Cu₂Nb [I4/mmm]
functional: MACE-MPA-0 (machine-learned potential)
remark: without LO-TO splitting
highest phonon wavenumber at q = 0 (without LO–TO splitting): 197 cm^-1